At the r2SCAN+rVV10 level, one triplet O2 molecule in glassy Na₂Si₂O₅ (at one cell's lowest site, centred 2.37 Å from the nearest atom of the undisturbed glass, closest contact O to Na 2.58 Å, at rest) (remark: a learned potential made the glass; bonds of the glass change; the search can miss sites where the gas takes an electron or reacts) shows a rigid-host harmonic ω_max of the guest of 1590 cm-1, a 2nd highest guest harmonic frequency in the frozen-host approximation of 160 cm-1, a 3rd highest harmonic normal-mode frequency of the gas species with the glass network fixed of 150 cm-1, a 4th highest harmonic vibrational wavenumber of the guest in the rigid glass of 100 cm-1, a 5th highest harmonic vibrational wavenumber of the guest in the rigid glass of 90 cm-1 and a 6th highest harmonic vibrational wavenumber of the guest in the rigid glass of 50 cm-1.
According to r2SCAN+rVV10, one Ar atom in glassy LaAlO₃ (at one cell's lowest site, centred 2.21 Å from the nearest atom of the undisturbed glass, closest contact Ar to O 2.76 Å, at rest) (remark: a learned potential made the glass; bonds of the glass change) has a rigid-host harmonic ω_max of the guest of 190 cm-1, a 2nd highest guest harmonic frequency in the frozen-host approximation of 170 cm-1 and a 3rd highest harmonic normal-mode frequency of the gas species with the glass network fixed of 160 cm-1.
At the r2SCAN+rVV10 level, one N2 molecule in amorphous WO3 (at one cell's lowest site, centred 3.02 Å from the nearest atom of the undisturbed glass, closest contact N to W 2.62 Å, at rest) (remark: a learned potential made the glass; its cells are open ones, with large voids) shows a rigid-host harmonic ω_max of the guest of 2510 cm-1, a 2nd highest guest harmonic frequency in the frozen-host approximation of 230 cm-1, a 3rd highest harmonic normal-mode frequency of the gas species with the glass network fixed of 180 cm-1, a 4th highest harmonic vibrational wavenumber of the guest in the rigid glass of 120 cm-1, a 5th highest harmonic vibrational wavenumber of the guest in the rigid glass of 80 cm-1 and a 6th highest harmonic vibrational wavenumber of the guest in the rigid glass of 60 cm-1.
At the r2SCAN+rVV10 level, one NO molecule in a-SiO₂ (normal density, bond-switching model) (at one cell's lowest site, centred 3.2 Å from the nearest atom of the undisturbed glass, closest contact O to O 3.16 Å, at rest) (remark: the glass is a bond-switching model; the search can miss sites where the gas takes an electron or reacts) shows a rigid-host harmonic ω_max of the guest of 1990 cm-1, a 2nd highest guest harmonic frequency in the frozen-host approximation of 100 cm-1, a 3rd highest harmonic normal-mode frequency of the gas species with the glass network fixed of 70 cm-1, a 4th highest harmonic vibrational wavenumber of the guest in the rigid glass of 60 cm-1, a 5th highest harmonic vibrational wavenumber of the guest in the rigid glass of 50 cm-1 and a 6th highest harmonic vibrational wavenumber of the guest in the rigid glass of 30 cm-1.
At the r2SCAN+rVV10 level, one NH3 molecule in glassy TiSi₂O₆ (at one cell's bottleneck, in a ring of 3 Ti, 3 Si and 6 O atoms, centred 1.84 Å from the nearest atom of the undisturbed glass, closest contact H to O 2.00 Å, at the transition state) (remark: a learned potential made the glass) shows a 7th highest harmonic vibrational wavenumber of the guest in the rigid glass of 660 cm-1, a 8th highest harmonic vibrational wavenumber of the guest in the rigid glass of 610 cm-1, a 9th highest harmonic vibrational wavenumber of the guest in the rigid glass of 460 cm-1, a 10th highest harmonic vibrational wavenumber of the guest in the rigid glass of 380 cm-1 and a 11th highest harmonic vibrational wavenumber of the guest in the rigid glass of 160 cm-1.
According to r2SCAN+rVV10, one N2 molecule in amorphous Ga2O3 (at one cell's lowest site, centred 2.12 Å from the nearest atom of the undisturbed glass, closest contact N to O 2.47 Å, at rest) (remark: a learned potential made the glass) has a rigid-host harmonic ω_max of the guest of 2470 cm-1, a 2nd highest guest harmonic frequency in the frozen-host approximation of 290 cm-1, a 3rd highest harmonic normal-mode frequency of the gas species with the glass network fixed of 250 cm-1, a 4th highest harmonic vibrational wavenumber of the guest in the rigid glass of 240 cm-1, a 5th highest harmonic vibrational wavenumber of the guest in the rigid glass of 170 cm-1 and a 6th highest harmonic vibrational wavenumber of the guest in the rigid glass of 130 cm-1.
At the r2SCAN+rVV10 level, one CH4 molecule in glassy As₂Se₃ (at one cell's bottleneck, centred 2.43 Å from the nearest atom of the undisturbed glass, closest contact H to Se 2.44 Å, at the transition state) (remark: a learned potential made the glass; a lower path may be missing) shows a 7th highest harmonic vibrational wavenumber of the guest in the rigid glass of 1310 cm-1, a 8th highest harmonic vibrational wavenumber of the guest in the rigid glass of 1290 cm-1, a 9th highest harmonic vibrational wavenumber of the guest in the rigid glass of 1280 cm-1, a 10th highest harmonic vibrational wavenumber of the guest in the rigid glass of 400 cm-1, a 11th highest harmonic vibrational wavenumber of the guest in the rigid glass of 290 cm-1 and a 12th highest harmonic vibrational wavenumber of the guest in the rigid glass of 250 cm-1.
At the r2SCAN+rVV10 level, one NH3 molecule in x = 1.5 composition of a-SiOₓ modeled by Si₄₄O₆₆ (at one cell's bottleneck, in a ring of 8 Si and 7 O atoms, centred 1.72 Å from the nearest atom of the undisturbed glass, closest contact H to O 1.90 Å, at the transition state) (remark: the glass is a bond-switching model; for the intact gas, which may also react with the glass) shows a rigid-host harmonic ω_max of the guest of 3520 cm-1, a 2nd highest guest harmonic frequency in the frozen-host approximation of 3470 cm-1, a 3rd highest harmonic normal-mode frequency of the gas species with the glass network fixed of 3390 cm-1, a 4th highest harmonic vibrational wavenumber of the guest in the rigid glass of 1630 cm-1, a 5th highest harmonic vibrational wavenumber of the guest in the rigid glass of 1600 cm-1 and a 6th highest harmonic vibrational wavenumber of the guest in the rigid glass of 1330 cm-1.